First-principles data

Calculations on Al2BeB28 in No. 1 with r²SCAN yield an electron effective mass along a direction 15° from [1−10] of 0.54 m_0, an effective mass of electrons at an angle of 16° to the normal of the ab plane of 0.72 m_0 and an electron effective mass along a direction 20° from [110] of 2.1 m_0.
Calculations on MgAgKS2 in No. 13 with r2SCAN+rVV10 yield a me* (15° from a*) of 0.38 m_0, an electron m* at 15° relative to the c axis of 0.47 m_0 and a me* along b of 0.76 m_0.
Calculations on ordered Sc3Ga1.5Al0.5 in No. 11 with r²SCAN yield a 3p orbital population per Al atom (occupied states) of 2.6 and an EF-referenced center of mass of the occupied Al 3p partial DOS of -2.12 eV.
With r²SCAN, we obtain for PdYSi in No. 59 an Im ε_inter at ħω = 3 eV of 12 and an Im ε_inter at ħω = 5 eV of 9.3.
Calculations on MgZrNi4 in F-43m with r²SCAN yield an ε1 at 633 nm of -6.9 and an imaginary part of the dielectric constant at a wavelength of 633 nm of 16.
With r²SCAN, we obtain for Sn2CeBa3O9 in No. 164 a calculated electronic band gap of 2.59 eV.
Calculations on SrBiO3 in R3 with r²SCAN yield a conduction-band effective mass parallel to the ab plane of 3.8 m_0 and a me*[001] of 3.5 m_0.
Calculations on PuK2Br6 in No. 12 with r2SCAN+U yield a nearest-neighbour Pu–Br distance of 2.76 Å and a nearest-neighbour K–Br distance of 3.32 Å.